Calculated properties

* SrGe2 in P-3m1, trigonal, (11-20) facet, t_film = 6.3 Å: DFT (PBE) mean nearest-neighbour (NN) spacing 2.848 Å, slab thickness between the outermost nuclei 4.616 Å, separation of the closest pair of atoms 2.532 Å
* W3S5Se, ultrathin sheet: hybrid DFT (HSE06) (remark: doubtful) ionization potential 5.81 eV
* TaNbP2 in Imm2, Ge substituting for P (next to 4 Nb and 2 Ta), under +0.5% of biaxial strain in the (010) plane ({100} on the underlying tetragonal axes), 1 in 18: DFT-LDA energy of substitution 1.76 eV
* Cs6CuAgO2 in P-6m2, hexagonal: rSCAN (remark: doubtful: it includes the strain energy of another functional's geometry) mixing enthalpy with respect to P63/mmc Cs3AgO and P63/mmc Cs3CuO 0.083 meV atom⁻¹
* NbVC in P3m1, (11-20) surface, 6.0 Å film: DFT-LDA D(E) averaged from about 0.2 eV below to about 0.2 eV above EF 1.002 states/eV per atom
* Fe2GaN in P21, (100) surface, 4.1 Å film: DFT (PBEsol) mean nearest-neighbour (NN) spacing 1.896 Å, slab thickness between the outermost nuclei 2.680 Å, separation of the closest pair of atoms 1.845 Å
* CuAg2TeS3I in Cm, monoclinic: SevenNet-0 (machine-learned potential) cell volume per atom 25.5 Å3/atom
* ordered AlSe0.5S0.5, substitutional Cd on the Al site (next to 1 Al and 3 S) in a sheet, 7.14% Cd doping: HSE06@PBE (remark: doubtful) electron affinity χ 5.49 eV
* ordered Cd0.5Zn0.5S in P3m1, trigonal, substitutional Bi on the S site (next to 3 Cd and 1 Zn), 1/18 substitution: DFT (PBEsol) (remark: doubtful: the moment doesn't fit the electron count, so bands are partly filled on this k-mesh) total magnetization of the cell 0.777 μB, maximum site-projected spin moment 0.212 μB
* GeSc2SeTe3 in Imm2, orthorhombic, (010) facet, t_film = 8.8 Å: PET-OMat-S (machine-learned potential) specific surface energy 0.26 J/m²
* TaSe2 in P63/mmc, hexagonal: WC density of states at the Fermi energy 0.932 states/eV per atom
* hcp Cu in P63/mmc, hexagonal: DFT (PBE) D(E) averaged from about 0.4 eV below to about 0.4 eV above EF 0.286 states/eV per atom
* ScInAl2N4 in P3m1, (11-20) surface, 5.0 Å film: DFT (PBEsol) mean nearest-neighbour (NN) spacing 1.915 Å, slab thickness between the outermost nuclei 3.593 Å, separation of the closest pair of atoms 1.796 Å
* ordered PtGe0.5Si0.5, slab model of the (100) surface, roughly 7 angstroms thick, using the ordered phase's crystallographic axes, outermost germanium atoms replaced by tantalum: DFT (PBEsol) D(E) averaged from about 0.2 eV below to about 0.2 eV above EF 0.432 states/eV per atom
* HfZrSn2Se8, sheet: DFT (PBEsol) (remark: doubtful) work function Φ 5.81 eV
* ordered InSe0.75S0.25 in C2/m, monoclinic, ultrathin sheet, 1-layer slab: PBE+D3(BJ) theoretical band gap 1.68 eV